Calculated properties

Q: What does GGA-PBE give for a (100) thin film of Al1 Au1 (≈13 Å thick, Al → Tl substitution at the outermost Al sites)?
A: The E_vac − E_F is 3.8 eV.

Task: estimate the GGA-PBEsol result for the (110) surface of LaIrP [I41md] (7.3 Å film).
Answer: mean nearest-neighbour distance 2.524 Å, slab thickness between the outermost nuclei 5.675 Å and shortest interatomic contact 2.265 Å

Q: What does GGA-PBEsol give for Ba4 N1 P3 Pd8 Sb4 [I4mm, #107] (remark: doubtful: the cell and its end members may not have kept one structure)?
A: The mixing energy relative to BaPd2PSb and BaPd2NSb in the P4mm structure is 14.76 meV per atom.

Q: What does r2SCAN+D3(BJ) give for neutral interstitial F in antimony selenoiodide (SbSeI) [Pnma, #62] (24-atom host supercell, chemical potentials taken from the elemental phases)?
A: The energy of formation is -1.7 eV.